{"compound": "PbMnCl6", "space_group": "C2/c", "method": "r2SCAN+U+rVV10", "magnetic moment per atom [μB/atom]": 0.38}
{"compound": "C15H12ClN3O4", "space_group": "#9", "method": "r2SCAN+rVV10", "C 2p PDOS per atom integrated over occupied states": 2.7, "VBM-referenced center of mass of the occupied C 2p partial DOS [eV]": -5.08, "H 1s PDOS per atom integrated over occupied states": 0.7, "VBM-referenced center of mass of the occupied H 1s partial DOS [eV]": -6.00, "O 2p PDOS per atom integrated over occupied states": 4.4, "VBM-referenced center of mass of the occupied O 2p partial DOS [eV]": -3.78}